DFT results

| Formula | System | Method | Remark | Result |
|---|---|---|---|---|
| a-Si3N4 carrying 4.3 F and 4.3 NH per square nanometre | C atom (bonded to 2 C and N) of intact adsorbed aniline, surface coverage 0.86 nm⁻² | HSE06 ΔSCF on r²SCAN+rVV10 geometries | not checked against measurements; one small patch, and a learned potential made the glass; the surface is metastable, as it has a lower form | core-level C 1s binding-energy shift (relative to C bonded to N and 2 C in gaseous aniline) -0.09 eV |
| α-cristobalite SiO2(101) with 2.4 OSiMe3 and 2.4 OH per nm² | C atom (in a molecule with no bond to the surface; bonded to H, C and N; one of 2 alike) of intact adsorbed 1,3-dimethylimidazol-2-ylidene, coverage 0.61 per nm² | PBEsol ΔSCF on r²SCAN+rVV10 geometries | not checked against measurements; one of several forms of this termination | core-level C 1s binding-energy shift (relative to C bonded to H, C and N in gaseous IMe) 0.04 eV |